1. HPOF2 (space group No. 61): r2SCAN+rVV10 V_zz at the H nucleus 1.70 ×10²¹ V/m², EFG asymmetry parameter η at the H site 0.02, magnitude of e²qQ/h at the H site 0.117 MHz, highest-frequency H NQR line 0.088 MHz, V_zz at the P nucleus -11.5 ×10²¹ V/m², EFG asymmetry parameter η at the P site 0.61